At the r²SCAN+rVV10 level, the reaction Si-H + HF → Si-F + H2 of one molecule with one Si-H bond in H12Si108 model of a-Si:H with 10% H (at one 1.5 Å bond picked as typical, with the attacked Si bonded to H at 1.50, Si at 2.35, Si at 2.36 and Si at 2.36 Å, and the leaving H to 1 Si) (remark: a learned potential made the glass; some cells of the glass have a lower form) shows a zero-point correction to the energy of the molecule beside the bond before it reacts (relative to the free gas and the empty glass) of 0.02 eV, a zero-point correction to the transition-state energy (relative to the free gas and the empty glass) of -0.04 eV and a zero-point correction to the reaction energy (from the free gas and the empty glass, with the by-product removed to the gas) of -0.12 eV.
According to r²SCAN+rVV10, the reaction Si-H + NH3 → Si-NH2 + H2 of one molecule with one Si-H bond in hydrogenated amorphous silicon carbide (a-SiC:H, 42 at.% H, Si40C44H60 cell) (at one 1.5 Å bond picked for a low transition state, with the attacked Si bonded to 1 H and 3 C, and the leaving H to 1 Si) (remark: the glass is a bond-switching model) has a zero-point correction to the energy of the molecule beside the bond before it reacts (relative to the free gas and the empty glass) of 0.07 eV and a zero-point correction to the reaction energy (from the free gas and the empty glass, with the by-product removed to the gas) of -0.18 eV.